Computed values

[r2SCAN+U and HSE06] orthorhombic Ba6Ni7F26 (Immm) (remark: has imaginary modes): electronic permittivity = 2.45, ionic permittivity = 7.48, refractive index = 1.57, birefringence = 0.013, reflectance below the gap = 0.049, electronic polarisability = 41.9 Å³ per formula unit
[r2SCAN and r2SCAN+rVV10] tetragonal Ba5Hf4S13 (I4/mmm): electronic permittivity = 7.18, ionic permittivity = 41.5, refractive index = 2.68, birefringence = 0.080, reflectance below the gap = 0.208, electronic polarisability = 89.9 Å³ per formula unit
[r2SCAN and HSE06] trigonal SrRuTeO6 (P312): electronic permittivity = 3.94, ionic permittivity = 6.13, refractive index = 1.99, birefringence = 0.381, reflectance below the gap = 0.109, electronic polarisability = 15.1 Å³ per formula unit
[DFT-HSE06] orthorhombic BiTaO4 (bismuth orthotantalate) (Pnna): electronic permittivity = 5.00, refractive index = 2.24, birefringence = 0.057, reflectance below the gap = 0.146, electronic polarisability = 11.4 Å³ per formula unit
[DFT-HSE06] orthorhombic Cu2CdSiTe2S2 (Fmm2): electronic permittivity = 7.52, refractive index = 2.74, birefringence = 0.170, reflectance below the gap = 0.217, electronic polarisability = 30.5 Å³ per formula unit
[DFT-HSE06] monoclinic AgV3O8 (P2_1/m): electronic permittivity = 5.19, refractive index = 2.28, birefringence = 0.392, reflectance below the gap = 0.152, electronic polarisability = 20.8 Å³ per formula unit
[DFT-r2SCAN] monoclinic ScGaAl2O6 (C2/c): electronic permittivity = 3.45, ionic permittivity = 7.72, refractive index = 1.86, birefringence = 0.068, reflectance below the gap = 0.090, electronic polarisability = 11.4 Å³ per formula unit
[DFT-HSE06] cubic AgFeCr4Se8 (F-43m): electronic permittivity = 11.9, refractive index = 3.46, birefringence = 0.000, reflectance below the gap = 0.304, electronic polarisability = 55.8 Å³ per formula unit
[DFT-r2SCAN] trigonal LaYO2(CN2) (P3m1): electronic permittivity = 3.90, ionic permittivity = 8.48, refractive index = 1.98, birefringence = 0.289, reflectance below the gap = 0.107, electronic polarisability = 12.6 Å³ per formula unit
[DFT-HSE06] triclinic K2PuCl6 (P-1): electronic permittivity = 2.80, refractive index = 1.67, birefringence = 0.031, reflectance below the gap = 0.063, electronic polarisability = 23.5 Å³ per formula unit
[DFT-HSE06] Na2BaTi2Si4O14 (Ima2): electronic permittivity = 2.96, refractive index = 1.72, birefringence = 0.042, reflectance below the gap = 0.070, electronic polarisability = 27.7 Å³ per formula unit [experiment: refractive index = 1.732 (batisite, at 589 nm, middle principal value)]
[DFT-HSE06] orthorhombic Cs2WS4 (cesium tetrathiotungstate) (Pnma): electronic permittivity = 3.71, refractive index = 1.93, birefringence = 0.035, reflectance below the gap = 0.100, electronic polarisability = 26.2 Å³ per formula unit
[DFT-HSE06] Na2SO4 (Cmcm): electronic permittivity = 2.18, refractive index = 1.48, birefringence = 0.002, reflectance below the gap = 0.037, electronic polarisability = 5.82 Å³ per formula unit [experiment: Na2SO4 (Fddd): refractive index = 1.477 (at 589 nm, 293 K); Na2SO4 (thenardite, Fddd): size of the birefringence = 0.015 (single crystal, at 589 nm)]
[DFT-HSE06] cubic Cu3B7O13Cl boracite: electronic permittivity = 3.28, refractive index = 1.81, birefringence = 0.000, reflectance below the gap = 0.083, electronic polarisability = 21.9 Å³ per formula unit
[DFT-r2SCAN] trigonal Ba2H3Br (P-3m1): electronic permittivity = 3.93, ionic permittivity = 6.64, refractive index = 1.98, birefringence = 0.094, reflectance below the gap = 0.109, electronic polarisability = 15.5 Å³ per formula unit
[r2SCAN and r2SCAN+rVV10] Mo2SeS3 (P-6m2): electronic permittivity = 12.1, ionic permittivity = 0.15, refractive index = 3.48, birefringence = 1.430, reflectance below the gap = 0.307, electronic polarisability = 21.1 Å³ per formula unit
[DFT-r2SCAN] triclinic SrBi6V4O20 (P-1): electronic permittivity = 4.95, ionic permittivity = 32.8, refractive index = 2.23, birefringence = 0.112, reflectance below the gap = 0.144, electronic polarisability = 62.7 Å³ per formula unit
[DFT-r2SCAN] hexagonal SrO (strontium monoxide) (P6_3/mmc): electronic permittivity = 3.56, ionic permittivity = 11.8, refractive index = 1.89, birefringence = 0.013, reflectance below the gap = 0.094, electronic polarisability = 3.76 Å³ per formula unit [experiment: SrO (Fm-3m): refractive index = 1.87 (at 589.3 nm, 293 K); SrO (NaCl type, Fm-3m): electronic permittivity = 3.31]
[r2SCAN and r2SCAN+rVV10] monoclinic C2H2N8O3Pb (C2/c): electronic permittivity = 3.66, ionic permittivity = 9.05, refractive index = 1.91, birefringence = 0.380, reflectance below the gap = 0.098, electronic polarisability = 18.7 Å³ per formula unit
[DFT-HSE06] gamma-trisilicon tetranitride: electronic permittivity = 4.85, refractive index = 2.20, birefringence = 0.000, reflectance below the gap = 0.141, electronic polarisability = 7.75 Å³ per formula unit [experiment: Si3N4 (amorphous, noncrystalline): refractive index = 1.998 (at 1240 nm); Si3N4 (phase not stated): electronic permittivity = 4]
[r2SCAN+U and HSE06] orthorhombic BaFe3(PO4)3 (Imma): electronic permittivity = 3.20, ionic permittivity = 6.38, refractive index = 1.79, birefringence = 0.058, reflectance below the gap = 0.080, electronic polarisability = 24.0 Å³ per formula unit
[DFT-r2SCAN] tetragonal Ba4CaF10 (I4/m): electronic permittivity = 2.27, ionic permittivity = 5.88, refractive index = 1.51, birefringence = 0.001, reflectance below the gap = 0.041, electronic polarisability = 19.6 Å³ per formula unit
[DFT-HSE06] hexagonal K6CdO4 (P6_3mc): electronic permittivity = 2.95, refractive index = 1.72, birefringence = 0.007, reflectance below the gap = 0.070, electronic polarisability = 20.2 Å³ per formula unit
[r2SCAN and r2SCAN+rVV10] orthorhombic Ag2SnSeS2 (Cmc2_1): electronic permittivity = 8.67, ionic permittivity = 2.96, refractive index = 2.94, birefringence = 0.286, reflectance below the gap = 0.243, electronic polarisability = 25.9 Å³ per formula unit